Calculated properties

AlGa$_{2}$V (#119) by DFT-r2SCAN => N(E$_{F}$) 0.15 per eV per atom
SnRhBa (#198) by DFT-r2SCAN => N(E$_{F}$) 0.80 per eV per atom
Ta2FePt9 (P4/mmm) by DFT-r2SCAN => N(E$_{F}$) 0.15 per eV per atom
MnZn2Ga (I4/mmm) by DFT-r2SCAN => N(E$_{F}$) 0.41 per eV per atom
Mn2FeNiN (P4/mmm) by DFT-r2SCAN => N(E$_{F}$) 0.34 per eV per atom
TiTaMn2 (P4/mmm) by DFT-r2SCAN => N(E$_{F}$) 0.52 per eV per atom
Ca2Co2Ir3B4 (Fmmm) by DFT-r2SCAN => N(E$_{F}$) 0.44 per eV per atom
GaPt$_{3}$B (#11) by DFT-r2SCAN => N(E$_{F}$) 0.23 per eV per atom
NbNiRu2 (P4/mmm) by DFT-r2SCAN => N(E$_{F}$) 0.81 per eV per atom
Ir$_{2}$CoSc$_{3}$ (#65) by DFT-r2SCAN => N(E$_{F}$) 0.22 per eV per atom
Cu3Zn2Ga8 (P2/m) by DFT-r2SCAN => N(E$_{F}$) 0.28 per eV per atom
SnGaAu$_{2}$Sr (#119) by DFT-r2SCAN => N(E$_{F}$) 0.40 per eV per atom
Pt$_{7}$RhB$_{3}$ (#8) by DFT-r2SCAN => N(E$_{F}$) 0.45 per eV per atom
Pt$_{3}$ScY$_{2}$Si$_{4}$ (#115) by DFT-r2SCAN => N(E$_{F}$) 0.33 per eV per atom
Sn$_{4}$As$_{3}$Se (#12) by r²SCAN+rVV10 => N(E$_{F}$) 0.45 per eV per atom
AgPd$_{3}$Mg$_{2}$ (#65) by DFT-r2SCAN => N(E$_{F}$) 0.24 per eV per atom
4H-Au by DFT-r2SCAN => N(E$_{F}$) 0.27 per eV per atom
PdGaSb (F-43m) by DFT-r2SCAN => N(E$_{F}$) 0.32 per eV per atom
Sc6GeTe3Se2 (C2/m) by DFT-r2SCAN => N(E$_{F}$) 0.50 per eV per atom
Ba10Sr6Ca (P-31m) by DFT-r2SCAN => N(E$_{F}$) 1.04 per eV per atom
InCd$_{2}$Hf (#123) by DFT-r2SCAN => N(E$_{F}$) 0.31 per eV per atom
Al$_{8}$Ni$_{4}$Hf (#139) by DFT-r2SCAN => N(E$_{F}$) 0.43 per eV per atom
GaCu$_{14}$Mg (#38) by DFT-r2SCAN => N(E$_{F}$) 0.32 per eV per atom
Pd6ZnSb (P4/mmm) by DFT-r2SCAN => N(E$_{F}$) 0.71 per eV per atom